## AgHgPS$_{4}$ (Pc, monoclinic)
r2SCAN results
k²_max (thickness-shear mode): 6.9 %
largest effective transverse piezoelectric coefficient of a clamped film: 0.52 C m⁻²
largest piezoelectric energy harvesting (PEH) figure of merit: 2.3 GPa